Computed values

HfCuNiAl (F-43m) by TPSS => volume 14.1 Å³/atom
BaSrF$_{2}$Br$_{2}$ (P4mm) by PBEsol => volume 22.9 Å³/atom
CsAlSe$_{2}$ (Ama2) by PET-OMAD-S (machine-learned potential) => volume 36.9 Å³/atom
Pd$_{2}$GeSi (P4mm) by WC => volume 14.8 Å³/atom